First-principles data

Task: estimate the r2SCAN+rVV10 result for a Si atom (bonded to 3 H and N; one of 2 alike) of intact adsorbed trisilylamine on bare (001) surface of monoclinic HfO2 (θ = 0.95 nm⁻²) (remark: the surface is metastable, as it has a lower form; at best metastable, as a reacted form is lower; a bond of the surface opens).
Answer: Si-H bond distance 1.48 angstrom, Si-N bond distance 1.75 angstrom and perpendicular height above the outermost heavy atom of the adsorbate-free substrate 3.5 angstrom

Task: estimate the r2SCAN+rVV10 result for a surface Si atom (bonded to H and 3 Si; 1.5 Å below the adsorbate-free surface's top heavy atom) beside reacted SiH3(NMe2) (split into C2H8FNSi (with F from the slab, with no bond to the surface) and H (on Si)) on fluorine-passivated Si(100)-2×1 surface with a single F on every dimer atom (θ = 0.85 nm⁻²) (remark: other products may be lower).
Answer: Si-H bond distance 1.49 angstrom, length of the shortest silicon–silicon bond 2.35 angstrom and max. Si-Si bond distance 2.41 angstrom